Calculated properties

crystal  symmetry  case  functional  remark  result
m-HfO$_2$($\bar{1}$11) fluorinated to 18.3 F per nm²  -  ligand transfer F* + Si(CH3)4 → CH3* + SiF(CH3)3, which hands CH3 to a top Hf atom (originally bonded to 5 F and 3 O), surface unit cell of 1.31 nm²  ωB97M-V//r2SCAN+rVV10  not checked against measurements; other bonds change too; the starting site has a lower form; the surface is metastable, as it has a lower form  reaction energy (from the separated reactants to the adsorbed products, before desorption) 0.12 eV
HfO$_2$ in the polar orthorhombic Pca2₁ phase with Sr on 6.25% of the cation sublattice, layered by filling adjacent cation planes ⊥ b in turn, and charge-compensating vacancies on 3.12% of O sites  -  cell and ions relaxed to zero stress, Hf$_{30}$Sr$_2$O$_{62}$ cell, single-domain state, 1 along the long axis, 3 along P measured from the fluorite phase  r²SCAN  not checked against measurements  piezoelectric constant d33 -1.4 pm/V; piezoelectric constant d31 -6.5 pm/V; piezoelectric constant d32 -1.9 pm/V; piezoelectric constant d15 -9.8 pm/V; piezoelectric constant d24 3.8 pm/V; piezoelectric constant d33,f of a clamped film (along c) -3.50 pm/V
quartz (silicon(IV) oxide)  P3$_2$21, #154  Fe replacing Si (Fe$_{\mathrm{Si}}$), charge -2, spin 2, about C2 symmetry, nucleus: O with 2 Si at 1.60 to 1.61 Å, 3.54 Å from the atom with the most spin, mean of 2 alike  PBEsol on HSE06 geometries  -  isotropic ¹⁷O hyperfine coupling a 0.27 MHz; axial ¹⁷O hyperfine coupling b (A∥ = a + 2b) -0.24 MHz; quadrupole coupling eQVzz/h of ¹⁷O -5.44 MHz; net spin on the atom (in its Voronoi cell) 0.001 electrons
conversion of adsorbed CCHCHCHCCHC and adsorbed oxygen into adsorbed CCHCCHCHCC and adsorbed OH on Ru(10$\bar{1}$1)  -  -  harmonic transition-state theory on optB88-vdW//rev-vdW-DF2  the same calculation in rev-vdW-DF2 missed its lab check on barriers  log10 of the forward rate constant in s⁻¹ (200 °C, per site at unit coverages) -4.4; log10 of the forward rate constant in s⁻¹ (300 °C, per site at unit coverages) -1.4; log10 of the forward rate constant in s⁻¹ (400 °C, per site at unit coverages) 0.8; log10 of the backward rate constant in s⁻¹ (300 °C, per site at unit coverages) 3.9
amorphous oxide of In and Ga in the atomic ratio 1:2  -  O atom (neighbours Ga at 1.84 Å (which has 5 O), Ga at 1.87 Å (5 O), In at 2.19 Å (6 O); H at 2.29 Å; 2.29 Å from the defect) at interstitial H (charge 0; as H on metal; nearest metals Ga at 2.0 Å, Ga at 2.7 Å, Ga at 2.8 Å, Ga at 3.0 Å and Ga at 3.1 Å)  HSE06 on r2SCAN geometries  a learned potential made the glass; this form is never the stable one in HSE06  isotropic ¹⁷O hyperfine coupling -17.7 MHz; principal ¹⁷O hyperfine value (smallest in size) -10.0 MHz; principal ¹⁷O hyperfine value (middle in size) -10.0 MHz; principal ¹⁷O hyperfine value (largest in size) -33.2 MHz
O⁻ production by DEA to gas-phase POF$_3$ with PF$_3$ as the neutral fragment  -  -  CCSD(T)//ωB97X-D3(BJ)  not checked against measurements  thermochemical threshold energy at 0 K 4.19 eV
interstitial F in amorphous In-Zn-O with an In/Zn atomic ratio of 1/5  -  mean over sites, Fermi level at the conduction band minimum, against ½F$_2$  DD-PBE0  a learned potential made the glass; not checked against measurements  formation energy (charge -1) -3.38 eV
otherwise H-terminated Si(001)-2×1  -  band of the antisymmetric Si-H stretch of SiH3 bonded to Ge (2 modes per cell) at the reacting site after the step Si2H6(g) → SiH3* + SiH3* (at neighbouring atoms of two dimers in one row (bare Si and bare Ge)), 2.4 nm² supercell  rev-vdW-DF2  the product may have lower forms  harmonic wavenumber (intensity-weighted mean) 2149 cm-1
gas-phase reaction POCl3 → PCl3 + O  -  -  PBE0-D3(BJ)  -  P-O distance to the leaving ligand in the reactant 1.451 Å; total Wiberg-Mayer bond order to the leaving ligand 1.36; relaxed force constant of the bond that breaks 1101 N/m; Bader charge on the leaving ligand in the reactant -1.42 e; electronic dissociation energy to unrelaxed fragments 520 kJ/mol
AlN(0001) with three NH$_2$ and one NH$_3$ per four surface Al atoms  -  reaction N-H* + HfCp2Cl2 → N-Hf(C5H5)Cl2* + CpH (with that N pulled off the surface, so that the unit has no bond to the surface; HfCp2Cl2 = dichlorobis(cyclopentadienyl)hafnium), surface cell area 1.00 nm², p = 10 Pa  transition-state theory on HSE06-D3(BJ)//r2SCAN+rVV10  r2SCAN+rVV10 missed its lab check on sticking probabilities; a higher saddle may lie on the way; a lower path may exist; a product has no bond to the surface, and might desorb; the polar slab has an unscreened field; with estimated vibrations  log10 of the net rate per site in s⁻¹, ignoring competing reactions (150 °C) -28.6; log10 of the net rate per site in s⁻¹, ignoring competing reactions (250 °C) -23.4; log10 of the net rate per site in s⁻¹, ignoring competing reactions (350 °C) -19.8; log10 of the net rate per site in s⁻¹, ignoring competing reactions (450 °C) -17.2
gas-phase dissociation SnH2(iPr)⁻ → SnH2 + iPr⁻  -  -  ωB97M-V//ωB97X-D3(BJ)  not checked against measurements  dissociation energy at 0 K 3.46 eV
gas-phase reaction TiMe3 → TiMe2 + Me  -  -  a collision-limit estimate on r2SCAN-D4//PBE0-D3(BJ)  not checked against measurements  log10 of an upper bound on the high-pressure rate constant in s⁻¹ (200 °C) -10.8; log10 of an upper bound on the high-pressure rate constant in s⁻¹ (300 °C) -5.8; log10 of an upper bound on the high-pressure rate constant in s⁻¹ (400 °C) -2.3